r²SCAN predicts that TiV<sub>2</sub>Al<sub>4</sub> in I4/mmm, #139 has an incompressibility of 137 GPa.

r²SCAN gives Cr<sub>5</sub>S<sub>8</sub> in C2/m, #12 an incompressibility of 70 GPa.

r²SCAN predicts that LaRuC<sub>2</sub> in Amm2, #38 has an incompressibility of 155 GPa.

r2SCAN+rVV10 predicts that BSeF in P3m1 has an incompressibility of 37 GPa.